DFT results

At the r2SCAN+rVV10 level, a surface O atom (bonded to H and Hf, and to Si of the adsorbate; 0.1 Å below the adsorbate-free surface's top heavy atom; one of 2 alike) beside intact adsorbed SiI4 on am-HfO2 with a surface OH concentration of 6.7 per nm² (areal coverage of 0.84 per square nanometer) (remark: one small patch, and a learned potential made the glass; at best metastable, as a reacted form is lower) shows a bond length O-H of 0.97 Å, a bond length O-Hf of 2.24 Å and a bond length O-Si (to the adsorbate) of 1.78 Å.
At the HSE06 ΔSCF on r2SCAN+rVV10 geometries level, a Cl atom (in Cl5Ta; bonded to Ta; Cl-Ta 2.32 Å; one of 3 alike) of reacted TaCl5 (inserted into a surface Si-O bond) on dehydrated amorphous SiO2 with strained, exposed Si sites and 1.4 free OH/nm² (areal coverage of 0.69 per square nanometer) (remark: not checked against measurements; one small patch, and a learned potential made the glass; the surface is metastable, as it has a lower form; other products may be lower) shows a core-level Cl 2p3/2 binding-energy shift (relative to Cl bonded to Ta in gaseous TaCl5, a mean over 5 such atoms) of -1.51 eV.
At the GGA-PBEsol level, the band of the S-H stretch of weakly hydrogen-bonded SH2 bonded to Zn (the higher in wavenumber of 2 such; one mode per cell) at the reacting site after the step S-H* + MoO2Cl2 → S-MoO2Cl* + HCl on cubic (zinc-blende) ZnS(110) with H2S adsorbed two-thirds molecularly and one-third dissociatively as SH and H, at one molecule per surface Zn site (cell covering 1.2 square nanometres) (remark: not checked against measurements; the product may have lower forms; rough, from few k-points) shows an infrared intensity (per cell, summed over both in-plane directions) of 670 km/mol.
At the RPBE//r2SCAN+rVV10 level, the reaction 1/2 Cl2(g) → Cl(surface) on initially bare InP(110), after adsorbing 1.4 Cl per nm² (1.47 nm² cell) (remark: r2SCAN+rVV10 missed its lab check on metals; a rebuilt layer, which a real surface needn't reach) shows a mean reaction energy (from zero up to this coverage) of -1.45 eV.